First-principles data

Task: estimate the detailed balance with unit sticking on r2SCAN+rVV10//rev-vdW-DF2 result for Al(CH3)2Cl adsorbed on Mo(321) (remark: the same calculation in rev-vdW-DF2 missed its lab check on binding energies; some starts fell apart, so it may be short-lived).
Answer: log10(k_d/s⁻¹) for desorption at 200 °C -14.3, log10(k_d/s⁻¹) for desorption at 300 °C -8.5 and log10(k_d/s⁻¹) for desorption at 400 °C -4.5

Q: What does detailed balance with unit sticking on r2SCAN+rVV10//rev-vdW-DF2 give for CH₃N(CH₃)CHCHN(CH₃)CH₃(ads) on Co(0001) (remark: the same calculation in rev-vdW-DF2 missed its lab check on binding energies)?
A: The log10(k_d/s⁻¹) for desorption at 200 °C is -3.8, the log10(k_d/s⁻¹) for desorption at 300 °C is 0.3 and the log10(k_d/s⁻¹) for desorption at 400 °C is 3.1.

Task: estimate the detailed balance with unit sticking on r2SCAN+rVV10//rev-vdW-DF2 result for ScI₃(ads) on Al₃Sc(111) with Al/Sc termination (remark: the same calculation in rev-vdW-DF2 missed its lab check on binding energies).
Answer: log10(k_d/s⁻¹) for desorption at 200 °C -20.9, log10(k_d/s⁻¹) for desorption at 300 °C -14.2 and log10(k_d/s⁻¹) for desorption at 400 °C -9.6

Task: estimate the detailed balance with unit sticking on r2SCAN+rVV10//rev-vdW-DF2 result for SiCl3N(CH3)2 adsorbed on Si-terminated hexagonal MoSi2(10-11) (remark: the same calculation in rev-vdW-DF2 missed its lab check on binding energies).
Answer: log10(k_d/s⁻¹) for desorption at 200 °C 10.9, log10(k_d/s⁻¹) for desorption at 300 °C 11.9 and log10(k_d/s⁻¹) for desorption at 400 °C 12.7

Task: estimate the detailed balance with unit sticking on RPBE//rev-vdW-DF2 result for Al(CH₃)₂Cl adsorbate on RuAl(100), Al-terminated (remark: the same calculation in rev-vdW-DF2 missed its lab check on binding energies).
Answer: log10(k_d/s⁻¹) for desorption at 200 °C 9.9, log10(k_d/s⁻¹) for desorption at 300 °C 11.4 and log10(k_d/s⁻¹) for desorption at 400 °C 12.4

Task: estimate the detailed balance with unit sticking on rev-vdW-DF2 result for adsorbed cyclo-CH₂CH₂CH₂CH₂CH₂ on the (10-11) surface of ruthenium (remark: this method missed its lab check on binding energies).
Answer: log10(k_d/s⁻¹) for desorption at 200 °C 8.9, log10(k_d/s⁻¹) for desorption at 300 °C 10.1 and log10(k_d/s⁻¹) for desorption at 400 °C 10.9

Task: estimate the detailed balance with unit sticking on r2SCAN+rVV10//rev-vdW-DF2 result for CH₃CN(ads) on Cu(111) (remark: the same calculation in rev-vdW-DF2 missed its lab check on binding energies).
Answer: log10(k_d/s⁻¹) for desorption at 200 °C 8.7, log10(k_d/s⁻¹) for desorption at 300 °C 9.7 and log10(k_d/s⁻¹) for desorption at 400 °C 10.4

Task: estimate the detailed balance with unit sticking on optB88-vdW//rev-vdW-DF2 result for WOI2 adsorbed on W(110) (remark: the same calculation in rev-vdW-DF2 missed its lab check on binding energies; some starts fell apart, so it may be short-lived).
Answer: log10(k_d/s⁻¹) for desorption at 200 °C -44.2, log10(k_d/s⁻¹) for desorption at 300 °C -33.2 and log10(k_d/s⁻¹) for desorption at 400 °C -25.5

Q: What does detailed balance with unit sticking on r2SCAN+rVV10//rev-vdW-DF2 give for SiI2 adsorbed on Si-terminated ZrSi2(021) (axes c < a < b) (remark: the same calculation in rev-vdW-DF2 missed its lab check on binding energies)?
A: The log10(k_d/s⁻¹) for desorption at 200 °C is -11.8, the log10(k_d/s⁻¹) for desorption at 300 °C is -6.8 and the log10(k_d/s⁻¹) for desorption at 400 °C is -3.3.

Q: What does detailed balance with unit sticking on rev-vdW-DF2 give for Al(CH₃)F₂(ads) on Rh(111) (remark: this method missed its lab check on binding energies; some starts fell apart, so it may be short-lived)?
A: The log10(k_d/s⁻¹) for desorption at 200 °C is 4.8, the log10(k_d/s⁻¹) for desorption at 300 °C is 6.8 and the log10(k_d/s⁻¹) for desorption at 400 °C is 8.2.

Q: What does detailed balance with unit sticking on rev-vdW-DF2 give for SiHF₃(ads) on Ir(211) (remark: this method missed its lab check on binding energies)?
A: The log10(k_d/s⁻¹) for desorption at 200 °C is 12.8, the log10(k_d/s⁻¹) for desorption at 300 °C is 13.1 and the log10(k_d/s⁻¹) for desorption at 400 °C is 13.2.

Task: estimate the detailed balance with unit sticking on rev-vdW-DF2 result for atomic I adsorbed on Si-terminated CoSi2(111) (remark: this method missed its lab check on binding energies).
Answer: log10(k_d/s⁻¹) for desorption at 200 °C -12.5, log10(k_d/s⁻¹) for desorption at 300 °C -7.9 and log10(k_d/s⁻¹) for desorption at 400 °C -4.7